## GeBi₂Te₄, 2D sheet, +3% biaxial strain in its plane
DFT-r2SCAN results
remark: doubtful
electron affinity χ: 4.66 eV

## Ga₂TeSe, 2D sheet, +2% uniaxial strain in its plane, at right angles to a shortest lattice vector
DFT-r2SCAN results
remark: doubtful
electron affinity χ: 4.18 eV